Simulation summary

Calculations on neutral V_W in rhombohedral Zr₂WTi₂C₅ (R3m, no. 160) (40-atom cell, from the pure elements) with BEEF-vdW (remark: doubtful: it includes the strain energy of another functional's geometry) yield a formation enthalpy of 4.22 eV.
With HSE06, we obtain for neutral V_Al in tetragonal Ti₂Al (I4/mmm, no. 139) (27-atom cell, Ti-rich) (remark: doubtful: it includes the strain energy of another functional's geometry) a formation enthalpy of 1.07 eV.
Calculations on neutral V_As (next to 4 As, 4 Nb and 1 Ti) in tetragonal TiNbSi₂As₂ (P4mm, no. 99) (24-atom cell, from the pure elements) with PBEsol yield a formation enthalpy of 3.22 eV.
With LDA, we obtain for neutral Bᵢ in rhombohedral Y₈Ge₃TeSe₄ (R3̄m, no. 166) (32-atom cell, from the pure elements) (remark: doubtful: it includes the strain energy of another functional's geometry) a formation enthalpy of 1.98 eV.
With r²SCAN, we obtain for neutral W_Hf in tetragonal HfNb₂WN₂ (P4mm, no. 99) (24-atom cell, from the pure elements) a formation enthalpy of 2.12 eV.
Calculations on neutral V_K in rhombohedral KCu₂BiCl₆ (R3̄, no. 148) (40-atom cell, from the pure elements) with r2SCAN+D4 (remark: doubtful: it includes the strain energy of another functional's geometry) yield a formation enthalpy of 3.84 eV.
With HSE06, we obtain for neutral La_Pt (site 2 of 5) in monoclinic La₂Pt₈P (Cm, no. 8) (33-atom cell, from the pure elements) (remark: doubtful: it includes the strain energy of another functional's geometry) a formation enthalpy of 2.43 eV.
With r²SCAN, we obtain for neutral Oᵢ in orthorhombic bismuth vanadate (BiVO₄) (Pnna, no. 52) (48-atom cell, from the pure elements) a formation enthalpy of 1.38 eV.
With r²SCAN, we obtain for a neutral Zn vacancy (site 1 of 2) in Zn3GeSb4 (I-42m) (32-atom cell, from the pure elements) a formation enthalpy of 1.62 eV.
Calculations on a neutral Zn vacancy (site 2 of 4) in AgZn7Ga4 (P-3m1) (48-atom cell, from the pure elements) with HSE06 (remark: doubtful: it includes the strain energy of another functional's geometry) yield a formation enthalpy of 0.42 eV.
Calculations on neutral V_La (site 1 of 5) in tetragonal La₁₄InSn (P4/mmm, no. 123) (32-atom cell, from the pure elements) with PET-MAD-S 1.6 (machine-learned potential) yield a formation enthalpy of 1.07 eV.
Calculations on neutral Ba_Zr in trigonal Ba₃Zr₂TaO₉ (P3̄m1, no. 164) (30-atom cell, from the pure elements) with r²SCAN yield a formation enthalpy of 2.91 eV.
With HSE06, we obtain for a neutral N interstitial in Hf3N2O3 (Cmc21) (32-atom cell, from the pure elements) a formation enthalpy of 1.80 eV.
With LAK, we obtain for neutral V_W in cubic TiW₂ (Fd3̄m, no. 227) (24-atom cell, Ti-rich) (remark: doubtful: it includes the strain energy of another functional's geometry) a formation enthalpy of 3.25 eV.
With r2SCAN+SOC, we obtain for neutral V_Ta (site 2 of 2) in orthorhombic Ta₃Mo (Immm, no. 71) (36-atom cell, Ta-rich) (remark: doubtful: it includes the strain energy of another functional's geometry) a formation enthalpy of 3.56 eV.
Calculations on a neutral V-on-In antisite (site 1 of 2) in ZnIn2VO6 (P1) (30-atom cell, from the pure elements) with r²SCAN yield a formation enthalpy of -1.97 eV.
Calculations on neutral In_Se (site 5 of 6) in trigonal In₅Ga₃Te₂Se₆ (P3m1, no. 156) (48-atom cell, from the pure elements) with r2SCAN+D3(BJ) yield a formation enthalpy of 2.47 eV.
With r²SCAN, we obtain for neutral Au_Na in cubic Na₃AuIn₂ (Fd3̄m, no. 227) (24-atom cell, from the pure elements) a formation enthalpy of 0.11 eV.
With r2SCAN+rVV10, we obtain for neutral Fe_Pd (next to 4 Fe, 3 Ni, 3 Pd and 2 Pt) in monoclinic Fe₃PtPd₃Ni₅ (Pm, no. 6) (24-atom cell, from the pure elements) (remark: doubtful: it includes the strain energy of another functional's geometry) a formation enthalpy of 0.14 eV.
Calculations on neutral Cᵢ in monoclinic Pt₃Cu₈ (C2/m, no. 12) (33-atom cell, Pt-rich) with r²SCAN yield a formation enthalpy of 2.45 eV.
With MS-PBEl, we obtain for neutral V_N (site 2 of 3) in monoclinic BaZrWN₄ (P2₁/m, no. 11) (28-atom cell, from the pure elements) (remark: doubtful: it includes the strain energy of another functional's geometry) a formation enthalpy of 3.11 eV.
With PET-OMat-S (machine-learned potential), we obtain for neutral V_Ga (site 4 of 5) in rhombohedral In₂Ga₅Sb₇ (R3m, no. 160) (42-atom cell, from the pure elements) a formation enthalpy of 2.00 eV.
With optB88-vdW, we obtain for neutral Clᵢ in trigonal KNiIrCl₆ (P312, no. 149) (27-atom cell, from the pure elements) (remark: doubtful: it includes the strain energy of another functional's geometry) a formation enthalpy of 0.09 eV.
Calculations on neutral V_Te (site 5 of 5) in monoclinic Pb₄Sn₃Se₂Te₅ (Cm, no. 8) (42-atom cell, from the pure elements) with LDA yield a formation enthalpy of 2.22 eV.